Calculated properties

## Rh$_2$CsP$_2$ [I4/mmm]
r²SCAN results
phonon-limited electrical resistivity at 300 K in the lowest-resistivity direction: 13.73 μΩ cm
resistivity anisotropy ρ$_{max}$/ρ$_{min}$: 14.60
phonon contribution to the resistivity at 77 K (Ziman formula, r2SCAN meta-GGA): 2.36 μΩ cm
temperature coefficient of resistivity (TCR) due to electron-phonon scattering at 300 K, calculated with r2SCAN: 0.39 % per K
r2SCAN Drude scattering time τ at 300 K: 21.4 fs
r2SCAN plasma frequency: 3.38 eV